Simulation summary

r2SCAN+rVV10 run on HgBiSb [I4mm] finished: reflection dip wavelength λ_dip = 400 nm, reflectance R(λ_dip) = 49 %
r2SCAN meta-GGA run on MgAg3 [I4/mmm] finished: reflection dip wavelength λ_dip = 460 nm, reflectance R(λ_dip) = 49 %
r2SCAN meta-GGA run on V2Fe3 [I4/mmm] finished: reflection dip wavelength λ_dip = 540 nm, reflectance R(λ_dip) = 49 %
r2SCAN meta-GGA run on Ti3TaGa2N2 [P3m1] finished: reflection dip wavelength λ_dip = 710 nm, reflectance R(λ_dip) = 50 %
r2SCAN meta-GGA run on NiPdIn4 [I4/mcm] finished: reflection dip wavelength λ_dip = 570 nm, reflectance R(λ_dip) = 55 %
r2SCAN meta-GGA run on Sc3RuAl3Si2 [P-62m] finished: reflection dip wavelength λ_dip = 540 nm, reflectance R(λ_dip) = 44 %
r2SCAN meta-GGA run on MgRu3Si2 [P4/mmm] finished: reflection dip wavelength λ_dip = 630 nm, reflectance R(λ_dip) = 32 %
r2SCAN meta-GGA run on Sr2CaLaO4 [P2/m] finished: reflection dip wavelength λ_dip = 560 nm, reflectance R(λ_dip) = 2 %
r2SCAN meta-GGA run on Hf6NiIr5 [Immm] finished: reflection dip wavelength λ_dip = 460 nm, reflectance R(λ_dip) = 39 %
r2SCAN meta-GGA run on ErMo6S8 [R-3] finished: reflection dip wavelength λ_dip = 460 nm, reflectance R(λ_dip) = 39 %
r2SCAN meta-GGA run on La2Pd3Au [Fmmm] finished: reflection dip wavelength λ_dip = 730 nm, reflectance R(λ_dip) = 45 %
r2SCAN+rVV10 run on CdGeBi2 [I-42d] finished: reflection dip wavelength λ_dip = 720 nm, reflectance R(λ_dip) = 39 %
r2SCAN meta-GGA run on YAlGe2 [I4/mmm] finished: reflection dip wavelength λ_dip = 690 nm, reflectance R(λ_dip) = 47 %
r2SCAN meta-GGA run on YMgRh4Ga2 [P4/mmm] finished: reflection dip wavelength λ_dip = 470 nm, reflectance R(λ_dip) = 43 %
r2SCAN meta-GGA run on LaPdCu [P-6m2] finished: reflection dip wavelength λ_dip = 640 nm, reflectance R(λ_dip) = 43 %
r2SCAN+rVV10 run on TbPuPBr2 [P3m1] finished: reflection dip wavelength λ_dip = 580 nm, reflectance R(λ_dip) = 15 %
r2SCAN meta-GGA run on Y2NiIn2Sn4 [Cmmm] finished: reflection dip wavelength λ_dip = 490 nm, reflectance R(λ_dip) = 53 %
r2SCAN meta-GGA run on MnFe2Rh3 [P4/mmm] finished: reflection dip wavelength λ_dip = 420 nm, reflectance R(λ_dip) = 57 %
r2SCAN meta-GGA run on nickel monoboride (NiB) [I41/amd] finished: reflection dip wavelength λ_dip = 720 nm, reflectance R(λ_dip) = 49 %
r2SCAN+rVV10 run on La6Ge2SiSe3 [C2/m] finished: reflection dip wavelength λ_dip = 550 nm, reflectance R(λ_dip) = 29 %
r2SCAN meta-GGA run on LaAgAl6 [P4/mmm] finished: reflection dip wavelength λ_dip = 660 nm, reflectance R(λ_dip) = 55 %
r2SCAN meta-GGA run on NbMnFeSn [F-43m] finished: reflection dip wavelength λ_dip = 520 nm, reflectance R(λ_dip) = 46 %
r2SCAN meta-GGA run on La2Pt [Pnma] finished: reflection dip wavelength λ_dip = 390 nm, reflectance R(λ_dip) = 32 %
r2SCAN meta-GGA run on Ca2MgGa6 [P-3m1] finished: reflection dip wavelength λ_dip = 600 nm, reflectance R(λ_dip) = 62 %